{"compound": "ZrSnS2Se2", "system": "atomically thin sheet, +2.4% in-plane biaxial strain", "method": "PBE", "density of states within about 0.2 eV of the Fermi energy [states/eV per atom]": 0.173, "strain energy per atom [meV/atom]": 10.09, "mean in-plane 2D stress (positive = tensile) [N/m]": 1.597}
{"compound": "AgCuPdSb", "space_group": "#216", "method": "r2SCAN", "density of states within about 0.2 eV of the Fermi energy [states/eV per atom]": 0.265, "average v_F [10⁵ m/s]": 9.136}
{"compound": "ZrTiSi2", "space_group": "#65", "method": "LAK", "density of states within about 0.2 eV of the Fermi energy [states/eV per atom]": 0.508}
{"compound": "A15 V3Sb", "method": "PBE", "remark": "doubtful", "density of states within about 0.2 eV of the Fermi energy [states/eV per atom]": 0.592}
{"compound": "Zr2TiPtSi4", "space_group": "Pm", "system": "-1% biaxial strain in the (100) plane", "method": "PBEsol", "density of states within about 0.2 eV of the Fermi energy [states/eV per atom]": 0.437}
{"compound": "Ti2Ru3Al3", "space_group": "#115", "system": "(100) biaxial strain, ε = +1.6%", "method": "rev-vdW-DF2", "density of states within about 0.2 eV of the Fermi energy [states/eV per atom]": 0.514}
{"compound": "Na2F", "space_group": "P-3m1", "method": "PBE+SOC", "density of states within about 0.2 eV of the Fermi energy [states/eV per atom]": 0.152, "average v_F [10⁵ m/s]": 8.513}
{"compound": "ScZrGa2", "space_group": "#47", "system": "(001) biaxial strain, ε = +2%", "method": "PBEsol", "density of states within about 0.2 eV of the Fermi energy [states/eV per atom]": 0.730, "average v_F [10⁵ m/s]": 3.515, "strain energy per atom [meV/atom]": 5.128, "average in-plane stress (σ_xx + σ_yy)/2 (tensile > 0) [GPa]": 2.602}